Calculated properties

We ran r²SCAN on FePd2Au2 (space group I4/mmm, tetragonal) and found that its ΔE_f is -0.13 eV per atom.